DFT results

Crystal; Symmetry; Case; Theory; Remark; Result
Cu2SiS3; Imm2; -; PBEsol; -; V/N 17.1 A^3/atom
Ti4CrGa3; I4/mmm; (100) surface, 8.5 Å film; HSE06; -; near-Fermi-level density of states (DOS, window half-width ≈ 0.2 eV) 0.527 states/eV per atom
NiSn2 (010) surface; Pnma; 4.0 Å film; PET-OMat-S (machine-learned potential); -; γ_surf 0.74 J/m²
Mn11Si5; Pm-3m; neutral antisite manganese on the silicon sublattice (MnSi) (site 3 of 3), 32-atom cell; r2SCAN; doubtful; "average outward breathing displacement of the defect's nearest neighbours 0.025 angstrom; largest displacement of a host atom 0.056 angstrom"
ordered Sr0.75Ca0.25S (110) surface; P4/mmm; 5.9 Å film; r2SCAN; -; γ_surf 0.45 J/m²
CrCoP (010) surface; Pnma; 7.0 Å film; PBEsol; -; "average nearest-neighbour interatomic distance 2.216 angstrom; distance between the top and bottom atomic planes of the slab 5.399 angstrom; shortest interatomic contact 2.133 angstrom"
La6IrO12; R-3; neutral oxygen monovacancy (VO) (next to 1 Ir), 38-atom cell; r2SCAN; -; "average outward breathing displacement of the defect's nearest neighbours 0.216 angstrom; largest displacement of a host atom 0.304 angstrom"
SrPtO3; Cmcm; -; HISS+SOC; -; theoretical minimum direct band gap 3.800 eV
AlB2-type HfB2; P6/mmm; palladium at the hafnium position (PdHf), 1 in 8; r2SCAN; -; "unit-cell parameter a 3.129 angstrom; c 3.483 angstrom; ⟨d_NN⟩ (dopant site, 12-fold coordination) 2.536 angstrom; volumetric strain based on volume per atom -0.139 %"
Mn2RhGa; F-43m; neutral antisite gallium on the manganese sublattice (GaMn) (next to 4 Mn and 4 Rh), 32-atom cell, from the pure elements; N12; "not the ground state; doubtful: it includes the strain energy of another functional's geometry"; formation energy E_f -1.39 eV
In4NP2As; Pmm2; sulfur at the phosphorus position (SP), 1 in 8; r2SCAN; -; near-Fermi-level density of states (DOS, window half-width ≈ 0.4 eV) 0.102 states/eV per atom
YFeAl4 (001) surface; Pmma; 20.0 Å film; mBEEF; doubtful: it includes the strain energy of another functional's geometry; γ_surf 1.44 J/m²